Simulation summary

Calculations on an I_Br center (site 1 of 2) in Sc4BBr3Cl2 [P-1, #2] (1 in 9) with PBEsol yield a ΔE_sub of 0.73 eV. Calculations on a Sn_Zr center (17-fold site) in Zr5Ga3O [P63/mcm, #193] (1 in 20) with r²SCAN yield a ΔE_sub of 1.93 eV. With r²SCAN, we obtain for an Ag_Ni center (12-fold site) in Ca3Ni7B2 [C2/m, #12] (1 in 21) a ΔE_sub of 1.10 eV. With PBEsol, we obtain for a S_B center (9-fold site) in Ti3B4 [C2/m, #12] (1 in 20) a ΔE_sub of 0.06 eV. With vdW-DF-cx, we obtain for an In_Al center in BeGaAlSe4 [I-4, #82] (1 in 8) (remark: doubtful: it includes the strain energy of another functional's geometry) a ΔE_sub of 0.99 eV. Calculations on Ga substituting for Si (6-fold site) in ZrNi6Si4 [P-6m2] (1 in 12) with LDA (remark: doubtful: it includes the strain energy of another functional's geometry) yield a ΔE_sub of 0.53 eV. Calculations on a Zn_Pd center in PdSe2 (palladium diselenide) [Pa-3, #205] (1 in 8) with AM05 (remark: doubtful: it includes the strain energy of another functional's geometry) yield a ΔE_sub of 0.12 eV. With PBEsol, we obtain for a Sn_Sc center (site 3 of 3) in B-type scandium oxide (1 in 12) a ΔE_sub of 6.69 eV.